Calculated properties

## Zr3RhPt2ZnAl2 in Amm2
r2SCAN meta-GGA results
R(450 nm): 48 %
R(550 nm): 56 %
R(633 nm): 56 %
R(650 nm): 55 %

## Ta2Ru3Si2 in R3m
HSE06 hybrid DFT results
calculated energy band gap: 0.87 eV

## C11H8N2 in P-1
r2SCAN+rVV10 results
C–H nearest-neighbor distance: 1.08 angstrom
C–N nearest-neighbor distance: 1.16 angstrom
NN C–C separation: 1.37 angstrom

## silver hexafluoroarsenate in P-31c
r2SCAN shifted to the HSE06 gap results
n(E ⊥ c) at 589 nm: 1.49
refractive index n in the crystallographic c direction at λ = 589 nm: 1.50

## Ra2CaPaO6 in C2/m
r2SCAN meta-GGA results
Pa 6d orbital occupancy per atom: 1.8
normalized first moment of the occupied Pa 6d projected density of states about EF: -2.63 eV
Pa 5f orbital occupancy per atom: 1.6
normalized first moment of the occupied Pa 5f projected density of states about EF: -1.48 eV
O 2p orbital occupancy per atom: 4.9
normalized first moment of the occupied O 2p projected density of states about EF: -1.59 eV

## NaOsH2Br8 in C2/m
r2SCAN+rVV10 results
Os 5d orbital occupancy per atom: 6.0
normalized first moment of the occupied Os 5d projected density of states about the VBM: -3.61 eV
H 1s orbital occupancy per atom: 0.6
normalized first moment of the occupied H 1s projected density of states about the VBM: -5.25 eV
Br 4p orbital occupancy per atom: 5.3
normalized first moment of the occupied Br 4p projected density of states about the VBM: -1.98 eV

## Rb3YF6 in I4/mmm
r2SCAN meta-GGA results
EFG tensor eigenvalue Vzz for Y: 4.83 ×10²¹ V/m²
asymmetry parameter η of the Y EFG tensor: 0.00

## Cu2MnZrS4 in I-42m
r2SCAN meta-GGA results
K/G: 4.38
speed of longitudinal sound waves: 4.84 km s⁻¹
transverse sound velocity: 2.02 km s⁻¹
average speed of sound: 2.29 km s⁻¹
characteristic Debye temperature Θ: 250 K
theoretical minimum κL: 0.66 W/(m K)

## LaY2As3 in Immm
r2SCAN+rVV10 results
real part of the dielectric function at 633 nm: 8.3
imaginary part of the dielectric constant at a wavelength of 633 nm: 9.7

## AcScNpO6 in P-31c
r2SCAN+U results
Sc 3d orbital occupancy per atom: 1.2
normalized first moment of the occupied Sc 3d projected density of states about the VBM: -2.47 eV
Ac 6d orbital occupancy per atom: 0.9
normalized first moment of the occupied Ac 6d projected density of states about the VBM: -2.64 eV
Ac 5f orbital occupancy per atom: 0.4
normalized first moment of the occupied Ac 5f projected density of states about the VBM: -1.93 eV

## B2 MgAu in Pm-3m
r2SCAN meta-GGA results
interband part of Im ε(ω) at a photon energy of 0.5 eV: 12
interband part of Im ε(ω) at a photon energy of 0.75 eV: 15
interband part of Im ε(ω) at a photon energy of 1 eV: 17
interband part of Im ε(ω) at a photon energy of 1.25 eV: 23
interband part of Im ε(ω) at a photon energy of 1.5 eV: 34
interband part of Im ε(ω) at a photon energy of 2 eV: 12

## LuPd2Sn in Fm-3m
r2SCAN meta-GGA results
shear modulus: 32.5 GPa
elastic modulus (E): 89.8 GPa
lateral contraction ratio ν: 0.38
ρ_calc: 11.4 g/cm³
bulk modulus of elasticity: 128 GPa
AU: 0.69